DFT results

Formula & Space group & Functional & Cell volume per atom [Å^3/atom] \\
\hline
MgGa2SnN4 & Pmm2 & HSE06 & 12.0 \\